Simulation summary

*CH₂NH → *CH₂N + *H over Ru(0001); r2SCAN+rVV10//rev-vdW-DF2 (remark: the same calculation in rev-vdW-DF2 missed its lab check); activation barrier relative to the adsorbed reactant: 0.69 eV; energy of the activated complex relative to the reactant in the gas phase: -1.44 eV
*CH₃CCHCCH → *CH₂CCHCCH + *H on the Co/Si-terminated CoSi(100) facet; r2SCAN+rVV10//rev-vdW-DF2 (remark: the same calculation in rev-vdW-DF2 missed its lab check; the slab's lower magnetic state isn't used); activation barrier relative to the adsorbed reactant: 0.93 eV
the reaction Al(CH3)3* → Al(CH3)2* + CH3* on Rh(111) precovered with 6.0 Cl per nm², 1.01 nm² cell; rev-vdW-DF2 (remark: this method missed its lab check on clean surfaces' barriers; the layer rearranges into a higher form than its reference, and a lower one may exist); activation barrier relative to the adsorbed reactant: 0.03 eV; energy of the activated complex relative to the reactant in the gas phase: -1.49 eV; ΔEa,app (covered − clean), with gas-phase reference states: 0.73 eV
reaction MoH2Cp2* → MoHCp2* + H* on Mo(110) precovered with 11.4 H per nm², 1.75 nm² cell; rev-vdW-DF2 (remark: this method missed its lab check on clean surfaces' barriers; an adsorbed state may be short-lived); activation barrier relative to the adsorbed reactant: 0.38 eV
SiBrI* → SiI* + Br* on C49 TiSi₂(021) (Si-terminated, a < c < b setting); optB88-vdW//rev-vdW-DF2 (remark: the same calculation in rev-vdW-DF2 missed its lab check; the surface itself rearranges); activation barrier relative to the adsorbed reactant: 0.15 eV
reaction NiCp2* → Ni(cyclo[CCHCHCHCH])(Cp)* + H* on Ni-terminated δ-Ni2Si(100) (axes b < a < c); rev-vdW-DF2 (remark: this method missed its lab check); activation barrier relative to the adsorbed reactant: 0.97 eV; energy of the activated complex relative to the reactant in the gas phase: -0.77 eV
reaction Ru(cyclo[C(CHCH3)CHCHCHCH])* → Ru* + cyclo[C(CHCH3)CHCHCHCH]* on Ru/Si-terminated CsCl-type RuSi(110); optB88-vdW//rev-vdW-DF2 (remark: the same calculation in rev-vdW-DF2 missed its lab check); activation barrier relative to the adsorbed reactant: 1.94 eV
*CH₃C(CH₂)N → *CH₃C(CH)N + *H over Ni(111); r2SCAN+rVV10//rev-vdW-DF2 (remark: the same calculation in rev-vdW-DF2 missed its lab check); activation barrier relative to the adsorbed reactant: 0.46 eV
*AlBrCl → *AlBr + *Cl on the Al/Sc-terminated Al₃Sc(111) facet; r2SCAN+rVV10//rev-vdW-DF2 (remark: the same calculation in rev-vdW-DF2 missed its lab check); activation barrier relative to the adsorbed reactant: 0.21 eV
the reaction NbH3Cp2* → NbH3(Cp)* + (Cp)* on Si-terminated NbSi2(10-12); optB88-vdW//rev-vdW-DF2 (remark: the same calculation in rev-vdW-DF2 missed its lab check); activation barrier relative to the adsorbed reactant: 0.44 eV; energy of the activated complex relative to the reactant in the gas phase: -1.11 eV
the reaction Al(CH3CH(CH2)CH3)(N(CH3)2)* → Al(N(CH3)2)* + CH3CH(CH2)CH3* on Al-terminated Al3Ti(110); optB88-vdW//rev-vdW-DF2 (remark: the same calculation in rev-vdW-DF2 missed its lab check; the top lies below the separated reactants or products); activation barrier relative to the adsorbed reactant: 0.90 eV
CCHCHCHC(ads) → CHCHC(ads) + CHC(ads) on Mo₃Si(110) with Si termination; optB88-vdW//rev-vdW-DF2 (remark: the same calculation in rev-vdW-DF2 missed its lab check); activation barrier relative to the adsorbed reactant: 1.30 eV
reaction AlCpCl* → AlCl* + (Cp)* on Al-terminated γ-TiAl(110); r2SCAN+rVV10//rev-vdW-DF2 (remark: the same calculation in rev-vdW-DF2 missed its lab check; the saddle has no imaginary mode on a rigid slab; the slab's lower magnetic state isn't used); activation barrier relative to the adsorbed reactant: 0.44 eV
reaction Al(CH3CH(CH2)CH3)2(Cp)* → Al(CH3CH(CH2)CH3)2* + (Cp)* on Al-terminated Al3Ta(110); r2SCAN+rVV10//rev-vdW-DF2 (remark: the same calculation in rev-vdW-DF2 missed its lab check; the barrier may be too low, as DFT didn't follow the whole path); activation barrier relative to the adsorbed reactant: 0.15 eV; energy of the activated complex relative to the reactant in the gas phase: -0.99 eV
surface decomposition of SiBrN(CH₃)₂* to SiN(CH₃)₂* + Br* on the Si termination of TaSi₂(101̄2); rev-vdW-DF2 (remark: this method missed its lab check); activation barrier relative to the adsorbed reactant: 0.60 eV
Cl–H bond scission in HCl* to give Cl* and H* on Si-terminated hexagonal MoSi₂(101̄1); optB88-vdW//rev-vdW-DF2 (remark: the same calculation in rev-vdW-DF2 missed its lab check); activation barrier relative to the adsorbed reactant: 0.25 eV; energy of the activated complex relative to the reactant in the gas phase: -0.04 eV